| Formula | Symmetry | Method | Result |
|---|---|---|---|
| Ba3Sr2SnS6 | C2 | MACE-MPA-0 (machine-learned potential) | Voigt–Reuss–Hill shear modulus 24.18 GPa; VRH Young's modulus 59.84 GPa; VRH Poisson's ratio 0.237; v_L (polycrystal) 4.164 km/s; v_t (polycrystal) 2.444 km/s; Debye temperature derived from elastic moduli 257.6 K |
| ScAlO3 | No. 161 | PBEsol | E_f -3.36 eV per atom |